[TPSS] TiTe (space group Pnma): density of states within about 0.4 eV of the Fermi level = 0.751 states/eV per atom
[r2SCAN meta-GGA] HfNb₂V₃N₆ (space group P312, #149) (remark: doubtful): density of states within about 0.4 eV of the Fermi level = 0.271 states/eV per atom, spin polarisation near the Fermi level = -35.49 %, largest spin moment on one atom = 1.540 μB
[SG4] PdAuCuSn (space group P1̄, #2): density of states within about 0.4 eV of the Fermi level = 0.422 states/eV per atom
[HSE06 hybrid DFT] Mg₃Pt₆CoNi₂ (space group C2/m, #12): density of states within about 0.4 eV of the Fermi level = 0.258 states/eV per atom, spin polarisation near the Fermi level = -16.49 %, largest spin moment on one atom = 2.605 μB
[DFT (PBEsol)] PdTe₃Se₂ (space group P2/m, #10): density of states within about 0.4 eV of the Fermi level = 0.416 states/eV per atom, shear modulus (Hill average) = 20.23 GPa, Young's modulus (Hill average) = 52.98 GPa, highest zone-centre vibration of the computed cell = 203.5 cm⁻¹, Poisson's ratio (Hill average) = 0.310, longitudinal speed of sound in a polycrystal = 3.251 km/s
[HSE06 hybrid DFT] Ti4CuHg3 (space group I4/mmm) (remark: doubtful: the cells may be in different spin or electronic states, so their differences needn't come from the stated change): density of states within about 0.4 eV of the Fermi level = 0.482 states/eV per atom, energy of mixing from TiHg and TiCu in the P4/mmm structure = -8.463 meV/atom
[OFR2] Sc₆As₂PSe₃ (space group C2/m, #12): density of states within about 0.4 eV of the Fermi level = 0.405 states/eV per atom
[DFT-LDA] HfS (space group P6₃/mmc, #194): density of states within about 0.4 eV of the Fermi level = 0.325 states/eV per atom
[r2SCAN+SOC] Cs₂RuBr₂Cl₄ (space group I4/mmm, #139): density of states within about 0.4 eV of the Fermi level = 0.352 states/eV per atom, largest spin moment on one atom = 1.500 μB, largest orbital moment on one atom, in size = 0.315 μB
[mBEEF] AgSbSe3 (space group Cmcm): density of states within about 0.4 eV of the Fermi level = 0.173 states/eV per atom
[AM05] NbVMn₂ (space group Cmmm, #65): density of states within about 0.4 eV of the Fermi level = 0.586 states/eV per atom
[LAK] TaSnSe₂ (space group P6̄m2, #187): density of states within about 0.4 eV of the Fermi level = 0.386 states/eV per atom
[r2SCAN meta-GGA] WSn3S6Te2 (space group P3m1), on the lattice of WMo3S6Te2 (remark: doubtful): density of states within about 0.4 eV of the Fermi level = 0.274 states/eV per atom
[r2SCAN+rVV10+SOC] Ta₃VGa₄ (space group Cm, #8): density of states within about 0.4 eV of the Fermi level = 0.354 states/eV per atom
[HSE06 hybrid DFT] ZrVRu₂ (space group P4/mmm, #123): density of states within about 0.4 eV of the Fermi level = 0.477 states/eV per atom, spin polarisation near the Fermi level = 63.56 %, largest spin moment on one atom = 1.727 μB, energy of mixing from VRu and ZrRu in the Pm-3m structure = 41.92 meV/atom
[optB86b-vdW] Y₃Au₂In (space group P4/mmm, #123): density of states within about 0.4 eV of the Fermi level = 0.729 states/eV per atom
[HSE06 hybrid DFT] ordered Hf₀.₅Zr₀.₅Au₂CuZn₂ (space group C2/m, #12): density of states within about 0.4 eV of the Fermi level = 0.422 states/eV per atom
[DFT-LDA] Ti7MnGe4 (space group C2/m): density of states within about 0.4 eV of the Fermi level = 0.731 states/eV per atom
[HISS] ordered Ta₀.₅Nb₀.₅Ga (space group Pm, #6): density of states within about 0.4 eV of the Fermi level = 0.186 states/eV per atom, highest zone-centre vibration of the computed cell = 319.6 cm⁻¹
[HSE06+D3(BJ)] YAl₃Hf₂N₄ (space group Cm, #8): density of states within about 0.4 eV of the Fermi level = 0.250 states/eV per atom, energy of mixing from Al2HfN2 and Y2HfN2 in the R-3m structure = 69.40 meV/atom
[HSE06 hybrid DFT] ScHfRh₂ (space group Fm3̄m, #225) (remark: doubtful: this method may have relaxed the cell to another structure than the given one): density of states within about 0.4 eV of the Fermi level = 0.508 states/eV per atom
[r2SCAN meta-GGA] HfScTi₂P₂ (space group P4mm, #99): density of states within about 0.4 eV of the Fermi level = 0.550 states/eV per atom, highest zone-centre vibration of the computed cell = 389.0 cm⁻¹, energy of mixing from ScTiP and HfTiP in the P4/nmm structure = -3.645 meV/atom
[LAK] Au6LiAgZn4 (space group I4/mmm): density of states within about 0.4 eV of the Fermi level = 0.239 states/eV per atom
[optB88-vdW] CsCl-type YIr: density of states within about 0.4 eV of the Fermi level = 0.433 states/eV per atom
[HSE06 hybrid DFT] VWP2 (space group P-3m1): density of states within about 0.4 eV of the Fermi level = 0.324 states/eV per atom
[r2SCAN meta-GGA] Mn₄Pt₄BiSb₃ (space group P4̄3m, #215): density of states within about 0.4 eV of the Fermi level = 0.312 states/eV per atom, spin polarisation near the Fermi level = 37.30 %, shear modulus (Hill average) = 32.80 GPa, Young's modulus (Hill average) = 89.71 GPa, elastic constant C11 = 144.5 GPa, elastic constant C12 = 97.21 GPa
[HSE06 hybrid DFT] Y8Si5C (space group I-4), -1.2% biaxial strain in the (001) plane: density of states within about 0.4 eV of the Fermi level = 0.264 states/eV per atom, energy relative to the unstrained cell = 4.055 meV/atom, mean in-plane stress, positive in tension = -2.407 GPa
[r2SCAN meta-GGA] WC-type NbN: density of states within about 0.4 eV of the Fermi level = 0.126 states/eV per atom
[DFT (PBEsol)] 9R-BaRuO3 (space group R-3m), +1.6% uniaxial strain along [0001], other dimensions held: density of states within about 0.4 eV of the Fermi level = 0.588 states/eV per atom, energy relative to the unstrained cell = 2.647 meV/atom, uniaxial stress, positive in tension = 3.896 GPa
[DFT (PBEsol)] Pd₂PtIn₃ (space group P3̄m1, #164): density of states within about 0.4 eV of the Fermi level = 0.357 states/eV per atom, highest zone-centre vibration of the computed cell = 153.2 cm⁻¹, energy of mixing from PdIn and PtIn in the Pm-3m structure = -14.44 meV/atom
[DFT (PBEsol)] Ta₂Nb₄Mo₅W (space group Cm, #8): density of states within about 0.4 eV of the Fermi level = 0.714 states/eV per atom, shear modulus (Hill average) = 83.05 GPa, Young's modulus (Hill average) = 223.3 GPa, highest zone-centre vibration of the computed cell = 267.5 cm⁻¹, energy of mixing from TaNb2Mo3 and TaNb2W3 in the P2/m structure = -0.337 meV/atom, Poisson's ratio (Hill average) = 0.345
[vdW-DF-cx] Ti₆Se₅O (space group P6̄2m, #189): density of states within about 0.4 eV of the Fermi level = 0.369 states/eV per atom